{"compound": "hexagonal Hf4GaSnN2", "space_group": "P-6m2, hexagonal", "system": "(11-20) facet, film thickness 4.8 Å", "method": "r2SCAN", "density of states N(E) averaged over approximately EF ± 0.2 eV [states/eV per atom]": 0.538}
{"compound": "orthorhombic Y2GeSb", "space_group": "Cmcm, orthorhombic", "system": "(001) facet, film thickness 8.2 Å", "method": "SG4", "density of states N(E) averaged over approximately EF ± 0.2 eV [states/eV per atom]": 0.462}
{"compound": "tetragonal BaScAu", "space_group": "P4/nmm, tetragonal", "system": "(100) facet, film thickness 7.2 Å", "method": "BEEF-vdW", "density of states N(E) averaged over approximately EF ± 0.2 eV [states/eV per atom]": 1.738}
{"compound": "orthorhombic IrIn2O6", "space_group": "Pnnm, orthorhombic", "system": "(100) facet, film thickness 10.0 Å", "method": "LDA", "density of states N(E) averaged over approximately EF ± 0.2 eV [states/eV per atom]": 0.603}